First-principles data

| Crystal | Symmetry | Theory | Result |
|---|---|---|---|
| CdZnSe2 | P-4m2 | r2SCAN+rVV10 | elongation ratio of the Wulff shape 1; equilibrium morphology flatness 1.02; Wulff area fraction of the main facet family 67 %; surface energy weighted by Wulff facet area fractions 0.502 J/m2; energy of formation for a particle 5 nanometres in size -0.659 eV/atom; sphericity of the Wulff shape 0.91 |
| KGaTe2 | I-42d, #122 | r2SCAN | elongation ratio of the Wulff shape 1.12; equilibrium morphology flatness 1; Wulff area fraction of the main facet family 46.3 %; surface energy weighted by Wulff facet area fractions 0.24 J/m2; sphericity of the Wulff shape 0.92 |
| Mn2TiTe4 | C2/m, #12 | r2SCAN+rVV10 | elongation ratio of the Wulff shape 1.08; equilibrium morphology flatness 1.41; Wulff area fraction of the main facet family 40 %; surface energy weighted by Wulff facet area fractions 0.473 J/m2; energy of formation for a particle 5 nanometres in size -0.531 eV/atom; sphericity of the Wulff shape 0.88 |
| Hf5Si4 | P4_12_12, #92 | r2SCAN | elongation ratio of the Wulff shape 1.05; equilibrium morphology flatness 1; Wulff area fraction of the main facet family 36 %; surface energy weighted by Wulff facet area fractions 2.045 J/m2; energy of formation for a particle 5 nanometres in size -0.564 eV/atom; sphericity of the Wulff shape 0.97 |
| Y2O2(O2) | C2/m, #12 | r2SCAN | elongation ratio of the Wulff shape 1.14; equilibrium morphology flatness 1.001; Wulff area fraction of the main facet family 58 %; surface energy weighted by Wulff facet area fractions 1.02 J/m2; energy of formation for a particle 5 nanometres in size -3.113 eV/atom; sphericity of the Wulff shape 0.84 |
| Sc4HfN5 | Immm, #71 | r2SCAN | elongation ratio of the Wulff shape 1; equilibrium morphology flatness 1; surface energy weighted by Wulff facet area fractions 1.467 J/m2; energy of formation for a particle 5 nanometres in size -2.030 eV/atom; sphericity of the Wulff shape 0.81 |
| diyttrium carbide electride | R-3m, #166 | r2SCAN+rVV10 | elongation ratio of the Wulff shape 1; equilibrium morphology flatness 1.31; surface energy weighted by Wulff facet area fractions 1.13 J/m2; energy of formation for a particle 5 nanometres in size -0.209 eV/atom |
| Sc4Zn3Al | R-3m, #166 | r2SCAN | elongation ratio of the Wulff shape 1.01; equilibrium morphology flatness 1; surface energy weighted by Wulff facet area fractions 1.513 J/m2; energy of formation for a particle 5 nanometres in size -0.208 eV/atom; sphericity of the Wulff shape 0.96 |
| La4Bi2O | I4mm, #107 | r2SCAN+rVV10 | elongation ratio of the Wulff shape 1; equilibrium morphology flatness 1.1; Wulff area fraction of the main facet family 30 %; surface energy weighted by Wulff facet area fractions 0.861 J/m2; energy of formation for a particle 5 nanometres in size -1.436 eV/atom; sphericity of the Wulff shape 0.95 |
| Sr2MnSi2O7 | P-42_1m, #113 | r2SCAN | elongation ratio of the Wulff shape 1; equilibrium morphology flatness 1.31; Wulff area fraction of the main facet family 39 %; surface energy weighted by Wulff facet area fractions 1.05 J/m2; energy of formation for a particle 5 nanometres in size -2.934 eV/atom; sphericity of the Wulff shape 0.95 |
| Sn2As2Te5 | P-3m1, #164 | r2SCAN+rVV10 | elongation ratio of the Wulff shape 1; equilibrium morphology flatness 1.93; Wulff area fraction of the main facet family 46 %; surface energy weighted by Wulff facet area fractions 0.27 J/m2; energy of formation for a particle 5 nanometres in size -0.029 eV/atom; sphericity of the Wulff shape 0.85 |
| Hf11N12 | P-1, #2 | r2SCAN | elongation ratio of the Wulff shape 1.03; equilibrium morphology flatness 1.11; Wulff area fraction of the main facet family 36.2 %; surface energy weighted by Wulff facet area fractions 1.61 J/m2; energy of formation for a particle 5 nanometres in size -1.735 eV/atom; sphericity of the Wulff shape 0.82 |
| Ti5Mn7 | P-3m1, #164 | r2SCAN | elongation ratio of the Wulff shape 1.08; equilibrium morphology flatness 1; Wulff area fraction of the main facet family 42 %; surface energy weighted by Wulff facet area fractions 2.011 J/m2; energy of formation for a particle 5 nanometres in size 0.127 eV/atom; sphericity of the Wulff shape 0.97 |
| CaMnO3 | Pnma | r2SCAN | elongation ratio of the Wulff shape 1; surface energy weighted by Wulff facet area fractions 1.363 J/m2; energy of formation for a particle 5 nanometres in size -2.509 eV/atom |
| mullite-type Bi2Fe4O9 | - | r2SCAN+rVV10 | elongation ratio of the Wulff shape 1.19; equilibrium morphology flatness 1.02; Wulff area fraction of the main facet family 32 %; surface energy weighted by Wulff facet area fractions 1.118 J/m2; energy of formation for a particle 5 nanometres in size -1.472 eV/atom; sphericity of the Wulff shape 0.94 |
| Sc3Hf5N8 | R-3m, #166 | r2SCAN | elongation ratio of the Wulff shape 1; equilibrium morphology flatness 1; surface energy weighted by Wulff facet area fractions 1.601 J/m2; energy of formation for a particle 5 nanometres in size -1.891 eV/atom |